DFT results

* alpha-quartz SiO2 (space group P3_221, No. 154), O–S defect pair (O_i–S_O), in its lowest form at each charge: r2SCAN (remark: not checked against measurements) relaxation volume ΔV_rel of the -2 charge state, Fermi energy at the valence band edge 53.6 Å3, Ω_rel for q = -2 with EF at the conduction-band minimum 23.7 Å3, dE_f/dε_∥ ((001) biaxial strain, tension positive, charge state -2, EF = E_VBM) -239 meV/%, strain derivative of the defect formation energy for uniaxial stress along [100] (tensile strain positive), charge state -2, EF at the VBM, minimum over defect orientations -127 meV/%, max ∂E_form/∂ε for [100] uniaxial stress, tension positive, maximum taken over orientations, charge state q = -2, εF = VBM -46 meV/%
* amorphous HfO2 surface with 6.7 OH groups per nm², band of the antisymmetric deformation of CH3 bonded to Si (6 modes per cell) at the reacting site after the step O-H* + SiMe3(NMe2) → O-SiMe3* + HNMe2, 1.2 nm² cell: rev-vdW-DF2 (remark: not checked against measurements; one small patch, and a learned potential made the glass; the product may have lower forms) infrared intensity I⊥ (per cell, field perpendicular to the surface plane) 2.9 km/mol